Task: estimate the r²SCAN+U with independent particles and r²SCAN+U's gap, at 589 nm result for V2SiO4 (Fd-3m) (gap: own, wavelength: 589, thickness: 500).
Answer: real part of the refractive index at 589 nm (provided the direct gap exceeds the photon energy) 2.25 and Δn at 589 nm (for hν < direct Eg) 0.058